Calculated properties

Calculations on NH$_{2}$O⁻-induced Si–H bond rupture in Si(SiH$_{3}$)(OH)$_{2}$-H (a molecular model of silicon) in aqueous media (3 further explicit waters, etchant at 1 mol/L, associative path) with ωB97M-V/C-PCM//B3LYP-D4 (remark: this method missed its lab check; a lower path may exist) yield a Gibbs free energy barrier at 25 °C (largest rise from the reactants or any preceding minimum) of 62.7 kJ mol⁻¹ and a lg(k/s⁻¹) per bond from Eyring theory at 25 °C and c(etchant) = 1 mol/L of 1.8.

Calculations on an O atom (bonded to 2 In, 1 Ga and 1 Zn; 3.10 Å from the defect) at interstitial H (charge -1; as a hydroxyl; nearest metals Ga at 2.3 Å, Ga at 2.5 Å, Ga at 2.5 Å, Ga at 2.9 Å and In at 3.3 Å) in amorphous 1:4:1 indium-gallium-zinc oxide with LAK on r2SCAN geometries (remark: such values missed their lab check; a learned potential made the glass; metals trap two of the electrons, and in HSE06 such forms are almost never as stable as charge +1; includes a lasting rearrangement of the glass) yield a C_Q (e²qQ/h) of ¹⁷O of -2.94 MHz.

With HSE06 on r2SCAN geometries, we obtain for an O vacancy holding one H (charge 0; as H on metal; the missing O was bonded to 2 In and 1 Zn; nearest metals Zn at 1.8 Å, In at 2.2 Å, In at 2.3 Å, Zn at 2.9 Å and Ga at 3.5 Å) in amorphous In-Ga-Zn oxide (In:Ga:Zn = 2:1:2) (remark: not checked against measurements; a learned potential made the glass; it may ionize in a larger cell; this form is never the stable one in HSE06) a second-moment width √M$_{2}$ of the full In, Ga and H ESR hyperfine envelope of 271.6 mT, a standard deviation σ of the entire In, Ga and H hyperfine pattern in ESR after removing the nucleus with the largest contribution of 81.6 mT and a spin PR (fraction of the ~160-atom supercell) of 0.045.

Calculations on a vacant O site in theta-aluminium oxide (on the O site with 3 Al neighbours at a mean 1.83 Å, net spin 0 μB at charge +2 and 1 μB at charge +1) with HSE06 (remark: one charge is never the lowest (negative U); one vibration describes it poorly; such values missed their lab check) yield a Huang-Rhys parameter for charge state +2, from the relaxed geometry of charge state +1 of 61, an effective phonon energy at charge +2, +2/+1 configuration coordinate of 37 meV, a Huang-Rhys parameter for charge state +1, from the relaxed geometry of charge state +2 of 51, an effective phonon energy at charge +1, +2/+1 configuration coordinate of 39 meV, a free-to-bound emission linewidth at 0 K (electron capture in charge state +2) of 0.49 eV and a PL band width W(0 K) for hole capture by the +1 state of 0.62 eV.

Calculations on a surface O atom (bonded to H and 2 Hf; accepting an H bond from O; 0.2 Å below the adsorbate-free surface's top heavy atom) beside reacted HF (split into F (on Hf) and H (on O)) on hydroxylated monoclinic HfO2(001), with 7.6 bridging OH per nm² (coverage 0.95 per nm²) with HSE06 ΔSCF on r2SCAN+rVV10 geometries (remark: its lab check passed, but had no case like this; other products may be lower) yield an O 1s core-level binding energy (CLBE, from the surface's pre-adsorption vacuum level, aligned to one measured peak) of 537.23 eV and a XPS chemical shift of O 1s from the substrate component of 1.91 eV.

With HSE06 on r2SCAN+rVV10 geometries, we obtain for a bilayer of WSiGeN4 (N-Ge-N-W-N-Si-N from the bottom) on WSi2N4 in AbBcBbA CaAbAaC stacking (sites lettered from the bottom, anions in capitals, strained to a common lattice) (remark: not checked against measurements) a zone-center VBM energy with the top-side vacuum level set to zero of -4.982 eV, a share of the VBM partial charge density in layer 1 from the bottom of 98 %, a share of the VBM partial charge density in layer 2 from the bottom of 2 %, an E$_{CBM}$ at K w.r.t. the vacuum above the top surface of -2.976 eV, a CBM weight on layer 1 from the bottom of 0.00 % and a CBM weight on layer 2 from the bottom of 100 %.

With optB88-vdW//rev-vdW-DF2, we obtain for the reaction Si3H8* + I* → SiH3SiH2SiH2* + HI* on Si-terminated tetragonal MoSi2(112) precovered with 5.6 I per nm² (1.24 nm² cell) (remark: the same calculation in rev-vdW-DF2 missed its lab check on clean surfaces' barriers; the barrier may be far too high, as the path may not begin at the reactant's lowest pose; the surface itself rearranges; the layer rearranges into a higher form than its reference, and a lower one may exist; the search may have missed a lower arrangement of the layer) a ΔΔE_TS (covered − clean, each vs. gas phase) of 1.35 eV.

With r2SCAN, we obtain for a pair made of vanadium incorporated on the Si sublattice and a H interstitial defect in 4H-carborundum (on the quasi-cubic site of Si, net spin 1 μB at charge -1 and 2 μB at charge -2) (remark: such values missed their lab check) a PL band width W(0 K) for hole capture by the -2 state of 0.39 eV.

Calculations on the etch step (*O)SiF3 + F2(g) → *OF + SiF4(g) (F2 breaking the last Si-O back bond; once the site has reacted with 1 HF) on SiO$_{2}$(0001) (α-quartz, 9.7 geminal SiOH/nm²) (1.44 nm² cell) with HSE06-D3(BJ)//r2SCAN+rVV10 yield a calculated E$_{g}$ of the thin slab before reaction, surface states included of 7.45 eV, a slab HOMO energy vs. vacuum before the reaction step of -9.12 eV, a lowest unoccupied level of the slab relative to the vacuum level before reaction of -1.67 eV, a calculated band gap E$_{g}$ of the thin slab after reaction (surface states included, any gas-phase product removed) of 5.89 eV, a highest occupied eigenvalue of the reacted slab, referenced to the vacuum level, with no gas-phase products present of -9.05 eV and a vacuum-referenced energy of the slab's lowest unoccupied state after reaction and desorption of any volatile product of -3.16 eV.

Calculations on a Si dangling bond (backed by three C) near the interface of Al2O3 on 4H-SiC(0001) (0.8 Å into the 4H-SiC from interface 1, the Si face, (0001), of 4H-SiC against Al2O3, total charge 0, reaction: Si• + HCl → Si-Cl + H) with RPBE (remark: one path at one site in one model; not checked against measurements) yield a ΔE(∞), reactants and products each at infinite separation of 0.95 eV.

Calculations on Co on the Al site at the Σ3 (112)[1$\bar{1}$0] symmetric tilt GB in L1_2 Al$_{3}$Sc (0.61 solute atoms per nm²) with r2SCAN yield a min. Co-Al interatomic distance, d$_{min}$ of 2.52 angstrom, a min. Co-Sc interatomic distance, d$_{min}$ of 2.70 angstrom and a segregation-induced normal expansion of the grain boundary, relative to the undecorated boundary of -0.03 angstrom.

Calculations on the reaction Sr-O + H2 → Sr-H + H-O of one molecule with one Sr-O bond in amorphous phase of SrTiO$_{3}$ (at one 2.59 Å bond picked as typical, with the attacked Sr bonded to 7 O, and the leaving O to 1 Ti and 3 Sr at angles of 89°, 97° and 110° to the bond) with r2SCAN on r2SCAN+rVV10 geometries (remark: barely checked against measurements; a learned potential made the glass; other bonds change too; probably about 0.2 eV too low, to judge by coupled cluster on molecules; the search is unsure in glasses with a metal; reducing the cations instead may be far more favourable; the attacked bond doesn't fully break) yield a ΔE‡ (relative to the separated gas molecule and glass) of 1.45 eV and an activation energy E$_{a}$ from the lowest-energy pre-reaction state at the bond of 0.87 eV.

Calculations on Cd migration by the vacancy mechanism in HfN in Fm-3m (on Hf's site, paired with a vacancy of Hf) with r2SCAN yield a Q$_{Bader}$(Cd), lowest-energy state of 1.08 e, a m_Cd, lowest-energy state of 0 μB, a defect-induced volume change upon relaxation, lowest-energy state of 0.5 Å³ and a shortest Cd-N distance in the lowest-energy state of 2.33 angstrom.

Calculations on a Zn atom (bonded to 3 O and 1 H; to 4 O without the defect; 1.76 Å from the defect) at an O vacancy holding one H (charge +1; as H on metal; the missing O was bonded to 1 Ga and 2 Zn; nearest metals Ga at 1.7 Å, Zn at 1.9 Å, Zn at 3.3 Å, Zn at 3.3 Å and Ga at 3.3 Å) in a-Ga-Zn-O (cation ratio Ga:Zn = 1:2) with HSE06 on r2SCAN geometries (remark: such values missed their lab check; a learned potential made the glass) yield a nuclear quadrupole coupling constant C_Q of ⁶⁷Zn of 16.1 MHz.

Calculations on layered hexagonal phase of ZnO containing lithium at 8.33% and yttrium at 8.33% of the cation sites, constrained to stay flat (stress-free, one quasi-random Zn40Li4Y4O48 cell) with r2SCAN+rVV10 yield an average AIM (Bader) charge of Zn of 1.30 e, an average AIM (Bader) charge of Li of 0.90 e, an average AIM (Bader) charge of Y of 2.15 e and an average AIM (Bader) charge of O of -1.34 e.

With ωB97M-V//ωB97X-D3(BJ), we obtain for the gas-phase dissociation NbCl5(OMe2) → NbCl5 + Me2O (remark: not checked against measurements) a bond dissociation energy at 0 K of 0.79 eV.

Calculations on the reaction IrCl3* + B* → IrCl2* + BCl* on Ir(111) precovered with 21.3 B per nm² (1.03 nm² cell) with r2SCAN+rVV10//rev-vdW-DF2 (remark: the same calculation in rev-vdW-DF2 missed its lab check on clean surfaces' barriers; the surface itself rearranges; it may split as it lands; the saddle has no imaginary mode on a rigid slab; the layer rearranges into a higher form than its reference, and a lower one may exist; the search may have missed a lower arrangement of the layer; the barrier may be too low, as DFT didn't follow the whole path) yield an activation energy relative to the separately adsorbed reactants of 0.53 eV.

Calculations on Co incorporated on the Hf sublattice in hafnon (hafnium orthosilicate) (charge -2, spin 3/2, about Cs symmetry, nucleus: O with 1 Si at 1.60 Å, 1 Co at 2.05 Å and 1 Hf at 2.16 Å, 2.05 Å from the atom with the most spin) with r2SCAN on HSE06 geometries (remark: the sign means little, as η is near 1) yield an e²qQ/h for ¹⁷O of 2.62 MHz.

With HISS, we obtain for the Ga_Si substitutional defect near the SiO$_{2}$/GaN interface, polar-face model (1.3 Å into the amorphous SiO2 from interface 2, the N face, (000-1), of GaN against SiO2, at a site bonded to 1 N + 3 O) (remark: one site in one model; shallow levels aren't counted) a charge state with minimum formation energy at the GaN VBM of 1 e and a lowest-energy charge state with the Fermi level at the GaN CBM of -1 e.

Calculations on a pair made of Ge incorporated on the Si sublattice and a H interstitial defect in β-trisilicon tetranitride in P6$_{3}$/m (net spin 1 μB at charge 0 and 0 μB at charge -1) with HISS (remark: it has rearranged away from the named sites; one charge is never the lowest (negative U); such values missed their lab check) yield an E$_{em}$ for electron capture at q = 0 (vertical, if radiative) of 2.41 eV, an E$_{opt}$ (vertical), electron photoionization to the conduction band from charge -1 of 4.83 eV, a vertical photoluminescence energy for hole capture at charge -1 of 1.80 eV and a vertical photoionization energy for hole emission from charge state 0 of 4.21 eV.

Calculations on interstitial H near the interface of pseudomorphic Ge on Si(001) (0.0 Å into the Si from interface 1, bonded to 1 Ge + 1 Si at charge +1, bonded to 1 Si at charge -1) with TASK (remark: one site in one model; the same calculation in HSE06 missed its lab check) yield an effective correlation energy U for defect charge q = 0 of -0.40 eV.

With r2SCAN+rVV10, we obtain for a surface O atom (bonded to 3 In, and to Ga of the adsorbate; 0.4 Å below the adsorbate-free surface's top heavy atom) beside the adsorbed product of the step O-H* + GaMe3 → O-GaMe2* + CH4 on hydroxylated (111)-oriented slab of bixbyite In$_{2}$O$_{3}$ with 3.4 bridged OH groups per nm² (coverage 0.56 per nm²) (remark: the product may have lower forms) a smallest bonded O–In distance of 2.15 angstrom, a length of the longest oxygen–indium bond of 2.31 angstrom and a length of the O-Ga bond to the adsorbed species of 1.92 angstrom.

Calculations on RuH$_{2}$(PF$_{3}$)$_{4}$(ads) → RuH(PF$_{3}$)$_{4}$(ads) + H(ads) on RuAl(100) (Al termination, Al precoverage 14.9 nm⁻²) (1.61 nm² cell) with optB88-vdW//rev-vdW-DF2 (remark: the same calculation in rev-vdW-DF2 missed its lab check on clean surfaces' barriers; the layer is metastable) yield an E$_{a}$ from the adsorbed reactant of 0.28 eV and a TS energy vs. gas-phase reactant of -0.56 eV.

Calculations on polar orthorhombic (Pca21) HfO$_{2}$ with Ti on 12.5% of the cation sites (clamped to the polar phase's (111) plane at +2% biaxial strain, in its own lowest orientation, one quasi-random Hf28Ti4O64 cell) with r2SCAN (remark: not checked against measurements) yield a ΔE vs. polar Pca21 film of 0.0 meV per formula unit.

Calculations on a single Au adatom at a close-packed step of fcc Co(100) with transition-state theory on RPBE (remark: the same calculation in r2SCAN+rVV10 missed its lab check on barriers) yield a single-path rate of terrace migration by hopping at 25 °C of 1.8e+06 s⁻¹, a single-path rate of terrace migration by hopping at 100 °C of 2.7e+07 s⁻¹, a single-path rate of terrace migration by hopping at 250 °C of 6.1e+08 s⁻¹ and a single-path rate of terrace migration by hopping at 400 °C of 3.4e+09 s⁻¹.

Calculations on a Zn atom (bonded to 5 O; 2.73 Å from the defect) at two interstitial H from a split H2 (charge 0; as one H on metal and a hydroxyl; the metals nearest to either H are Zn at 1.6 Å, Ga at 2.4 Å, Zn at 2.5 Å, Ga at 2.6 Å and Zn at 2.7 Å) in a-InGaZnO$_{4}$ (low density, 5.53 g/cc) with r2SCAN (remark: such values missed their lab check; a learned potential made the glass) yield a nuclear quadrupole coupling constant C_Q of ⁶⁷Zn of -22.2 MHz and a quadrupole asymmetry parameter η of 0.74.

With G0W0@ωB97X-D3(BJ)//ωB97X-D3(BJ), we obtain for gaseous Al(nPr)Cl2 (name: dichloro(propyl)aluminium) (remark: not checked against measurements) a binding energy of occupied level 14, counted from the highest, with levels of like energy grouped of 19.8 eV, a binding energy of occupied level 15, counted from the highest, with levels of like energy grouped of 22.4 eV, a binding energy of occupied level 16, counted from the highest, with levels of like energy grouped of 25.0 eV and a binding energy of occupied level 17, counted from the highest, with levels of like energy grouped of 25.2 eV.

Calculations on an O atom (bonded to 1 In, 1 Ga and 1 Zn; 3.22 Å from the defect) at an O vacancy (charge 0; the missing O was bonded to 1 In and 3 Zn; nearest metals Zn at 1.5 Å, Zn at 1.6 Å, Zn at 1.6 Å, In at 2.4 Å and Zn at 3.6 Å) in amorphous 1:1:4 indium-gallium-zinc oxide with r2SCAN (remark: not checked against measurements; a learned potential made the glass; with the core hole its sign may differ) yield an O 1s binding energy shift in the initial-state approximation, relative to the O mean in the pristine film of -0.40 eV and an initial-state contribution to the O 1s binding energy shift, referenced to the same atom with no defect present of 0.20 eV.

Calculations on a neutral P atom on Sb's site in clean AlSb(110) surface (1.61 nm² cell) with ωB97M-V//r2SCAN+rVV10 (remark: r2SCAN+rVV10 missed its lab check) yield an E$_{seg}$ (layer 6 → top layer), negative if favorable of 0.12 eV, an E$_{seg}$(6→2), negative = favourable of -0.09 eV, an E$_{seg}$(6→3), negative = favourable of 0.07 eV and a ΔE$_{seg}$ (L6 → L4), <0 favourable of -0.01 eV.

With r2SCAN ΔSCF on r2SCAN+rVV10 geometries, we obtain for a Ti atom (in C9H21O3Ti; bonded to 3 O, and to 2 O and Zn of the surface) of the adsorbed product of the step Ti(OiPr)4 → Ti(OiPr)3* + OiPr* on bare wurtzite ZnO(10-10) (coverage 0.75 per nm²) (remark: not checked against measurements; the product may have lower forms; less sure, as electrons probably drifted into a level that the hole pulls down; less sure for a transition metal in a compound) a core-level Ti 2p3/2 binding-energy shift (relative to Ti bonded to 4 O in gaseous Ti(OiPr)4) of 0.59 eV and a final-state (screening) part of the Ti 2p3/2 shift (relative to Ti bonded to 4 O in gaseous Ti(OiPr)4) of -1.68 eV.

Calculations on a Mn interstitial defect in zirconium orthosilicate in I4$_{1}$/amd (with the pure elements as reservoirs) with rev-vdW-DF2 with HSE06 band edges (remark: a lower state may be missing; not checked against measurements) yield an E$_{form}$ (E$_{F}$ at midgap) of 2.94 eV and a most stable charge state with the Fermi level at midgap of 2 e.

Calculations on a pair made of a substitutional C dopant and a N interstitial defect in diamond cubic elemental silicon (net spin 0 μB at charge +1 and 1 μB at charge 0) with DD-r2SCAN yield a ΔQ in the one-dimensional configuration coordinate diagram (+1/0) of 1.74 amu^½ Å and a maximum displacement of any atom between the q = +1 and q = 0 geometries of 0.31 angstrom.